First-principles data

We ran r2SCAN+rVV10 shifted to the HSE06 gap on hexagonal BiNaRb2 (P63/mmc, No. 194) and found that its RI (long-wavelength limit) is 2.83, its electronic part of the relative permittivity (εel) is 8.01, its index of refraction at 589 nm is 3.10, its birefringence Δn at long wavelengths is 0.197, its birefringence (λ = 589 nm) is 0.140 and its direct optical absorption onset E_onset at 1 μm⁻¹ is 0.61 eV. When monoclinic Ce2Br5 (P21/m, No. 11) is calculated with r2SCAN+U shifted to the HSE06 gap, the RI (long-wavelength limit) is 2.34, the electronic part of the relative permittivity (εel) is 5.47, the index of refraction at 589 nm is 2.11, the birefringence Δn at long wavelengths is 0.513, the birefringence (λ = 589 nm) is 0.370 and the direct optical absorption onset E_onset at 1 μm⁻¹ is 1.23 eV. When monoclinic Cr5RbS8 (C2/m, No. 12) is calculated with r2SCAN shifted to the HSE06 gap, the RI (long-wavelength limit) is 2.84, the electronic part of the relative permittivity (εel) is 8.07, the index of refraction at 589 nm is 3.34, the birefringence Δn at long wavelengths is 0.143, the birefringence (λ = 589 nm) is 0.148 and the direct optical absorption onset E_onset at 1 μm⁻¹ is 2.20 eV. When monoclinic NH4SbO2 (P21/c, No. 14) is calculated with r2SCAN+rVV10 shifted to the HSE06 gap, the RI (long-wavelength limit) is 1.89, the electronic part of the relative permittivity (εel) is 3.58, the index of refraction at 589 nm is 1.95, the birefringence Δn at long wavelengths is 0.128, the birefringence (λ = 589 nm) is 0.151 and the constringence is 23. We ran r2SCAN+rVV10 shifted to the HSE06 gap on hexagonal Mo3WSe2S6 (P-6m2, No. 187) and found that its RI (long-wavelength limit) is 3.51, its electronic part of the relative permittivity (εel) is 12.3, its index of refraction at 589 nm is 4.26, its birefringence Δn at long wavelengths is 0.780, its birefringence (λ = 589 nm) is 1.434 and its direct optical absorption onset E_onset at 1 μm⁻¹ is 1.90 eV. We ran r2SCAN+rVV10 shifted to the HSE06 gap on monoclinic PaBrCl3 (C2/m, No. 12) and found that its RI (long-wavelength limit) is 1.93, its electronic part of the relative permittivity (εel) is 3.71, its index of refraction at 589 nm is 1.97, its birefringence Δn at long wavelengths is 0.077, its birefringence (λ = 589 nm) is 0.087 and its constringence is 31. When tetragonal TaTiRa2O6 (I4/mmm, No. 139) is calculated with r2SCAN+U shifted to the HSE06 gap, the RI (long-wavelength limit) is 2.18, the electronic part of the relative permittivity (εel) is 4.74, the index of refraction at 589 nm is 2.26, the birefringence Δn at long wavelengths is 0.027, the birefringence (λ = 589 nm) is 0.053 and the direct optical absorption onset E_onset at 1 μm⁻¹ is 3.45 eV. When GeSbP (Pm) is calculated with r2SCAN+rVV10 shifted to the HSE06 gap, the RI (long-wavelength limit) is 3.93, the electronic part of the relative permittivity (εel) is 15.4, the index of refraction at 589 nm is 4.41, the birefringence Δn at long wavelengths is 0.755, the birefringence (λ = 589 nm) is 0.188 and the direct optical absorption onset E_onset at 1 μm⁻¹ is 0.67 eV. We ran r2SCAN shifted to the HSE06 gap on orthorhombic Ti2Zn2SrO7 (Imm2, No. 44) and found that its RI (long-wavelength limit) is 2.04, its electronic part of the relative permittivity (εel) is 4.14, its index of refraction at 589 nm is 2.09, its birefringence Δn at long wavelengths is 0.085, its birefringence (λ = 589 nm) is 0.105 and its constringence is 29. We ran r2SCAN+rVV10 shifted to the HSE06 gap on monoclinic Ga2TeSeS (Cc, No. 9) and found that its RI (long-wavelength limit) is 2.87, its electronic part of the relative permittivity (εel) is 8.24, its index of refraction at 589 nm is 3.23, its birefringence Δn at long wavelengths is 0.212, its birefringence (λ = 589 nm) is 0.302 and its direct optical absorption onset E_onset at 1 μm⁻¹ is 1.22 eV. When monoclinic MoEuO4F (P21/c, No. 14) is calculated with r2SCAN shifted to the HSE06 gap, the RI (long-wavelength limit) is 1.88, the electronic part of the relative permittivity (εel) is 3.55, the index of refraction at 589 nm is 1.92, the birefringence Δn at long wavelengths is 0.044, the birefringence (λ = 589 nm) is 0.047 and the constringence is 33. We ran r2SCAN+rVV10 shifted to the HSE06 gap on Na5BiSe4 (Immm) and found that its RI (long-wavelength limit) is 2.47, its electronic part of the relative permittivity (εel) is 6.12, its index of refraction at 589 nm is 2.97, its birefringence Δn at long wavelengths is 0.093, its birefringence (λ = 589 nm) is 0.347 and its direct optical absorption onset E_onset at 1 μm⁻¹ is 2.11 eV. When tetragonal ThCs2Br5Cl (I4mm, No. 107) is calculated with r2SCAN+rVV10 shifted to the HSE06 gap, the RI (long-wavelength limit) is 1.80, the electronic part of the relative permittivity (εel) is 3.23, the index of refraction at 589 nm is 1.83, the birefringence Δn at long wavelengths is 0.013, the birefringence (λ = 589 nm) is 0.015 and the constringence is 32. When Ca5Ga2P6 (Pbam) is calculated with r2SCAN shifted to the HSE06 gap, the RI (long-wavelength limit) is 3.00, the electronic part of the relative permittivity (εel) is 9.01, the index of refraction at 589 nm is 3.53, the birefringence Δn at long wavelengths is 0.204, the birefringence (λ = 589 nm) is 0.628 and the direct optical absorption onset E_onset at 1 μm⁻¹ is 1.63 eV. When monoclinic CuLiNaH3 (P21/m, No. 11) is calculated with r2SCAN shifted to the HSE06 gap, the RI (long-wavelength limit) is 1.97, the electronic part of the relative permittivity (εel) is 3.88, the index of refraction at 589 nm is 2.08, the birefringence Δn at long wavelengths is 0.308, the birefringence (λ = 589 nm) is 0.423 and the constringence is 11. When monoclinic Tl2KCsCl4 (P2/m, No. 10) is calculated with r2SCAN+rVV10 shifted to the HSE06 gap, the RI (long-wavelength limit) is 1.80, the electronic part of the relative permittivity (εel) is 3.24, the index of refraction at 589 nm is 1.84, the birefringence Δn at long wavelengths is 0.006, the birefringence (λ = 589 nm) is 0.007 and the constringence is 26. When monoclinic Mo3TlRb2F12 (C2/m, No. 12) is calculated with r2SCAN+U shifted to the HSE06 gap, the RI (long-wavelength limit) is 1.58, the electronic part of the relative permittivity (εel) is 2.49, the index of refraction at 589 nm is 1.60, the birefringence Δn at long wavelengths is 0.034, the birefringence (λ = 589 nm) is 0.034 and the constringence is 37. We ran r2SCAN+U shifted to the HSE06 gap on tetragonal CrNa2RbO4 (I-42m, No. 121) and found that its RI (long-wavelength limit) is 1.73, its electronic part of the relative permittivity (εel) is 3.00, its index of refraction at 589 nm is 1.77, its birefringence Δn at long wavelengths is 0.020, its birefringence (λ = 589 nm) is 0.030 and its direct optical absorption onset E_onset at 1 μm⁻¹ is 4.20 eV. We ran r2SCAN+rVV10 shifted to the HSE06 gap on monoclinic Sr3As2F (C2/c, No. 15) and found that its RI (long-wavelength limit) is 2.53, its electronic part of the relative permittivity (εel) is 6.41, its index of refraction at 589 nm is 2.89, its birefringence Δn at long wavelengths is 0.209, its birefringence (λ = 589 nm) is 0.640 and its direct optical absorption onset E_onset at 1 μm⁻¹ is 1.67 eV. When monoclinic AgTl3F6 (C2/m, No. 12) is calculated with r2SCAN shifted to the HSE06 gap, the RI (long-wavelength limit) is 1.86, the electronic part of the relative permittivity (εel) is 3.47, the index of refraction at 589 nm is 1.93, the birefringence Δn at long wavelengths is 0.018, the birefringence (λ = 589 nm) is 0.026 and the constringence is 15. We ran r2SCAN+rVV10 shifted to the HSE06 gap on orthorhombic LiNaCsBr3 (Cmcm, No. 63) and found that its RI (long-wavelength limit) is 1.69, its electronic part of the relative permittivity (εel) is 2.85, its index of refraction at 589 nm is 1.71, its birefringence Δn at long wavelengths is 0.002, its birefringence (λ = 589 nm) is 0.003 and its constringence is 39. We ran r2SCAN+rVV10 shifted to the HSE06 gap on Ca8AsP3Br4 (R-3m) and found that its RI (long-wavelength limit) is 2.31, its electronic part of the relative permittivity (εel) is 5.34, its index of refraction at 589 nm is 2.54, its birefringence Δn at long wavelengths is 0.041, its birefringence (λ = 589 nm) is 0.116 and its direct optical absorption onset E_onset at 1 μm⁻¹ is 2.56 eV. When monoclinic FeCeCl6 (C2/m, No. 12) is calculated with r2SCAN+U+rVV10 shifted to the HSE06 gap, the RI (long-wavelength limit) is 2.07, the electronic part of the relative permittivity (εel) is 4.27, the index of refraction at 589 nm is 1.65, the birefringence Δn at long wavelengths is 0.240, the birefringence (λ = 589 nm) is 2.217 and the direct optical absorption onset E_onset at 1 μm⁻¹ is 1.81 eV. We ran r2SCAN shifted to the HSE06 gap + spin-orbit coupling on hexagonal ThFr2F6 (P-62m, No. 189) and found that its RI (long-wavelength limit) is 1.59, its electronic part of the relative permittivity (εel) is 2.53, its index of refraction at 589 nm is 1.60, its birefringence Δn at long wavelengths is 0.019, its birefringence (λ = 589 nm) is 0.020 and its constringence is 79.